When Co1 H6 K2 Zn1 (#164) is calculated with r²SCAN, the formation energy per atom is -0.22 eV atom⁻¹.